Calculated properties

Formula & Space group & Method & Remark & Result \\
\hline
LiCuAlGaSe4 & Aem2 & r2SCANh & doubtful: it includes the strain energy of another functional's geometry & energy relative to the I-4 ordering -0.063 meV per atom \\
cubic VMnFeAl & F-43m & MACE-MPA-0 (machine-learned potential) & - & average volume per atom 11.9 Å^3/atom \\